Calculated properties

r2SCAN predicts that Zr3Cu2AuAl3 in P-62m has a stiffness matrix element C11 of 224 GPa, a stiffness matrix element C12 of 76.3 GPa, a stiffness matrix element C13 of 102 GPa, a stiffness matrix element C33 of 210 GPa and a stiffness matrix element C44 of 99.4 GPa.